At the DFT-PBE level, SrZrO3 (001) (space group Pnma, orthorhombic) (8.6 Å thick layer) shows an electron affinity of 1.9 eV.
At the DFT-PBE level, AlInO3 (space group R3c, rhombohedral) shows a bulk elastic modulus of 167 GPa.
According to DFT-PBE, Mn (space group Fm-3m, cubic) has a near-Fermi-level density of states (DOS, window half-width ≈ 0.4 eV) of 1.444 states/eV per atom.
At the rev-vdW-DF2 level, Zr(Ti) in TiVSi4 (space group C2, monoclinic) (1 in every 6 substituted) (remark: doubtful: it includes the strain energy of another functional's geometry) shows a substitution energy of 0.1 eV.
According to DFT-PBE, NiCoPd (11-20) (space group P3m1, trigonal) (5.3 Å thick layer) has a mean distance to the closest neighbouring atom of 2.419 Å, a slab thickness d between the centres of the outermost atoms of 4.214 Å and a smallest interatomic separation of 2.340 Å.
According to DFT (LDA), Zr2In2CN3 (space group P4/mmm) has a near-Fermi-level density of states (DOS, window half-width ≈ 0.4 eV) of 0.177 states/eV per atom.
According to DFT-r2SCAN, neutral Li(i) in PbSO3 (space group P2_1/m, monoclinic) (40-atom supercell) has a maximum atomic displacement in the host lattice of 0.530 Å.
According to PET-OMat-S (machine-learned potential), GeCSi10 (space group Cm, monoclinic) has an arithmetic mean of the Voigt and Reuss shear moduli of 59.56 GPa, a VRH Young's modulus of 146.5 GPa, a highest phonon frequency at q = 0 for the cell used in the calculation of 618.8 cm⁻¹ and a mixing energy relative to GeSi5 and CSi5 in the P-1 structure of 12.67 meV/atom.
According to HSE06+D3(BJ)-ATM, an atomically thin sheet of W3Te5Se has a calculated energy band gap of 1.8 eV.
At the DFT-PBE level, Ga3Al2P4As (space group Imm2) shows a lattice parameter along the a axis of 3.929 Å, a lattice parameter b of 19.62 Å and a unit-cell parameter c of 5.549 Å.
At the PET-OMat-S (machine-learned potential) level, Sb(Si) (4-fold site) in Si3Se2O4 (space group C2, monoclinic) (1 in every 9 substituted) shows a substitution energy of 2.5 eV.
At the DFT-PBEsol level, LaGe2TaO8 (space group I-4m2, tetragonal) shows a cell volume per atom of 13 Å³ per atom.
According to DFT-PBEsol, Ge3SiO8 (space group C2/m) has an average distance between Ge and its 6 nearest neighbours of 1.889 Å.
At the SevenNet-0 (machine-learned potential) level, Li2O (111) (space group Fm-3m, cubic) (13.2 Å thick layer) shows an E_surf of 0.5 J m⁻².
According to DFT-r2SCAN, the (100) surface of HfZrTi4N6 (space group C2/m) (4.6 Å film) has a WF of 3.3 eV.
According to DFT-r2SCAN, F substituting for O in RhO2 (space group P42/mnm) (12.5% F) has a lattice parameter along the a axis of 4.529 Å, a unit-cell parameter c of 3.104 Å, an average bond length at the dopant site (3 nearest neighbors) of 2.074 Å and a ΔV/V (per-atom volumes) of 2.200 %.
At the revPBE level, rocksalt ScBi (110) (space group Fm-3m, cubic) (12.6 Å thick layer) shows a near-Fermi-level density of states (DOS, window half-width ≈ 0.2 eV) of 0.328 states/eV per atom.
According to DFT-r2SCAN, YSc6N7 (space group C2/m) has a lattice parameter along the a axis of 14.09 Å, a lattice parameter b of 3.230 Å, a unit-cell parameter c of 7.921 Å and a cell angle beta (conventional cell) of 112.0 deg.
At the DFT-PBEsol level, an atomically thin sheet of Ge2SiH (F substitution at the outermost H sites) shows a calculated energy band gap of 0.6 eV.
At the DFT-PBE level, a neutral Se-on-Ge antisite in a sheet of GeSe2 (36-atom cell) (remark: doubtful) shows a WF of 5.6 eV.
According to DFT (LDA), KFeF3 (space group I4/mcm) has a near-Fermi-level density of states (DOS, window half-width ≈ 0.4 eV) of 0.647 states/eV per atom, an electron spin polarization in an energy window around E_F of -99.98 % and a largest local magnetic moment (spin contribution) of 3.634 μ_B. Experimentally, KFeF3 (perovskite, Pm-3m) has an ordered moment of 4.4 μB (for Fe, neutron diffraction).
At the DFT-PBEsol level, TlGaSeS (space group Fmmm, orthorhombic) (remark: doubtful) shows an average distance between S and its 2 nearest neighbours of 2.307 Å.
At the DFT (LDA) level, VReSi4 (100) (space group C2/m, monoclinic) (3.9 Å thick layer) shows a calculated energy band gap of 0.0 eV.
According to DFT-PBEsol, neutral V(Nb) in NbWSi4 (space group Cmmm, orthorhombic) (supercell size: 36 atoms, reference: pure elements) has a formation energy of 4.0 eV.
At the r²SCAN+D3(BJ) level, an atomically thin sheet of TaMoS4 (space group C2/m, monoclinic) (thickness of 2 layers) shows a mean distance to the closest neighbouring atom of 2.422 Å, a distance between the outermost atomic planes of 9.218 Å and an average interlayer spacing of 6.105 Å.
According to DFT-PBE, ordered GeSn1.5Si0.5N4 (space group Cm, monoclinic) has a reciprocal of the direction-averaged inverse hole effective mass of 0.790 m_e and a mixing energy relative to GeSi2N4 and GeSn2N4 in the R3m structure of 57.04 meV/atom.
According to DFT-r2SCAN, N substituting for O (next to 2 Ta) in K2TaSbO6 (space group P4/mmm) (16.7% N) has a net spin magnetic moment per cell of 1 μ_B and a largest local magnetic moment (spin contribution) of 0.653 μ_B.
According to PBE+D3, the (11-20) surface of hexagonal La2O2S (space group P-3m1) (6.1 Å film) (remark: doubtful: it includes the strain energy of another functional's geometry) has an E_surf of 1.2 J m⁻².
At the DFT-PBE level, SnSiO4 (space group C2) shows a lattice parameter along the a axis of 13.26 Å, a lattice parameter b of 5.084 Å, a unit-cell parameter c of 9.236 Å, a crystal density of 3.002 g/cm3, a mean distance to the closest neighbouring atom of 1.745 Å and a cell angle beta (conventional cell) of 131.5 deg.
According to DFT-r2SCAN, W substituting for Mo (site 1 of 2) in MoN (space group P63/mmc) (under -0.8% of biaxial strain in the (0001) plane, 1 in 16) has a substitution energy of 0.2 eV.
At the DFT-PBE level, Al substituting for Ge in Ge3Si3N8 (space group R3) (1 in 6) shows a lattice parameter along the a axis of 9.445 Å, a unit-cell parameter c of 5.794 Å, an average bond length at the dopant site (4 nearest neighbors) of 1.857 Å and a ΔV/V (per-atom volumes) of 0.143 %.
According to r²SCAN+D3(BJ), a (001) film of Cu (about 7 Å thick, with Al for the outermost Cu) has a WF of 4.5 eV.